First-principles data

crystal	case	theory	remark	effective dielectric constant along the a axis over a ±1 MV/cm field range	induced polarization P_ind (1 MV/cm, E ∥ a, stiffer sense) [μC/cm2]	stored energy density at 1 MV/cm along a (stiffer field polarity) [J/cm³]	induced polarization along the a axis at 1 MV/cm for the softer field polarity [μC/cm2]	capacitive energy density at an a-axis electric field of 1 MV/cm with the softer polarity [J/cm³]
BaTiO3 in the perovskite structure with 1 Zn and 2 La substituting for Ti and Ba, respectively, per 8 f.u.	lowest arrangement found, stress-free, space group Cm, pseudocubic axes a ≤ b ≤ c, single domain at 0 K and fixed strain	r2SCAN+rVV10 with PBEsol's Born charges and ε∞	this method missed its lab check; seems to include a switch that may be irreversible; the cell is polar, so this may be a frozen ferroelectric's response	186	10.23	4.09	22.46	4.68